First-principles data

When the (111) surface of sodium sulfate-V (outermost layer Na, subsurface O) is calculated with DFT (r2SCAN), the surface relaxation Δz of the outer Na atoms (relative to the slab center, outward positive) is -0.19 angstrom.